Simulation summary

monoclinic ZrO2, space group P21/c, with Ti substituted on 37.5% of the cation sublattice, stress-free, one quasi-random Zr20Ti12O64 cell | r²SCAN+rVV10 (remark: not checked against measurements) | tr(ε∞)/3 5.49